DFT results

When a free-standing Hf0.5Zr0.5O2 slab (parent phase: polar orthorhombic Pca21, orientation: (100), cation layers: 6) (P_s along c, interleaved Hf and Zr atomic layers, double-sided NH3 adsorption, 1 per side per 26 Å² cell) is calculated with HSE06 on r2SCAN+rVV10 geometries (remark: not checked against measurements; sensitive to the arrangement of H), the vacuum level step across the film (positive-polarization side minus negative-polarization side) is -0.24 eV and the Δ(E_vac − E_VBM) relative to the bare film (bulk VBM, mean of the two faces) is -1.19 eV.

When a free-standing ZrO2 slab (parent phase: polar orthorhombic Pca21, orientation: (101), cation layers: 6) (P ∥ c, OH⁻(ads) on the P+ face and H⁺(ads) on the P− face, 1 of each per 37 Å² cell) is calculated with LDA on r2SCAN+rVV10 geometries (remark: not checked against measurements; sensitive to the arrangement of H), the vacuum level step across the film (positive-polarization side minus negative-polarization side) is -0.05 eV.

When a free-standing HfO2 slab (parent phase: polar orthorhombic Pca21, orientation: (011), cation layers: 8) (bulk polarization along c, N in place of O on the positive termination and H⁺ bound to the negative one, 1 of each per 37 Å² cell) is calculated with HSE06 on r2SCAN+rVV10 geometries (remark: not checked against measurements; sensitive to the arrangement of H), the vacuum level step across the film (positive-polarization side minus negative-polarization side) is 0.34 eV.